DFT results

We ran DD-PBE0 on HSE06 geometries on a Cu–Ga defect pair (Cu_i–Ga_Al) in α-aluminium oxide (charge 0, spin 1/2, about C3 symmetry, nucleus: Al with 6 O at 1.84 to 1.99 Å, 3.35 Å from the atom with the most spin, mean of 3 alike) (remark: this charge is never the stable one; the sign means little, as η is near 1) and found that its ²⁷Al quadrupolar coupling constant is -2.61 MHz.
We ran PBEsol on HSE06 geometries on Y on Al's site next to a vacancy of N in wurtzite AlN [P63mc] (charge 0, spin 1/2, about Cs symmetry, nucleus: Al with 3 N at 1.86 to 1.93 Å, 2.98 Å from the atom with the most spin, mean of 2 alike) (remark: the sign means little, as η is near 1) and found that its ²⁷Al quadrupolar coupling constant is -5.71 MHz.